First-principles data

MgGa2Te4 (R-3m)
functional: LDA
formation energy: -0.41 eV atom⁻¹

MoSTe (C2/m, #12), on the lattice of HfSTe
functional: r²SCAN+rVV10
mean nearest-neighbor separation: 2.580 Å
mean first-shell distance at the Mo site: 2.485 Å